Within r2SCAN, rhombohedral germanium telluride (space group R3m, rhombohedral) (polar rhombohedral structure, shear along [-12-10] on (10-11), other stresses fully relaxed) is found to have a shortest Ge-Te distance (among the unstrained crystal's neighbours, at the highest stress) of 2.77 Å and a longest Ge-Te distance (among the unstrained crystal's neighbours, at the highest stress) of 3.35 Å.